Simulation summary

Formula & Symmetry & System & Functional & Remark & ⁷³Ge isotropic HF parameter a [MHz] & ⁷³Ge axial hyperfine parameter b (defined by A∥ = a + 2b) [MHz] \\
\hline
argutite (GeO₂) & - & Cr(Ge), charge -1, spin 3/2, about D2h symmetry, nucleus: Ge with 6 O at 1.86 to 1.94 Å, 3.41 Å from the atom with the most spin, mean of 4 alike & hybrid DFT (HSE06) & the isotropic part lacks core polarization & -1.54 & -0.10 \\
wurtzite AlN & P6₃mc & Ge(Al)–Ga(Al) complex, charge 0, spin 1/2, about Cs symmetry, nucleus: Ge with 4 N at 1.96 to 1.99 Å, part of the defect and with the most spin & DD-PBE0 on HSE06 geometries & this charge is never the stable one; the isotropic part lacks core polarization & -550 & -8.47 \\
diamond-cubic Ge & Fd3̄m & Crᵢ, at the measured lattice, charge +1, spin 5/2, about Td symmetry, nucleus: Ge with 4 Ge at 2.45 to 2.51 Å and 1 Cr at 2.86 Å, 2.86 Å from the atom with the most spin, mean of 6 alike & r2SCAN on HSE06 geometries & the isotropic part lacks core polarization & -1.75 & -0.67 \\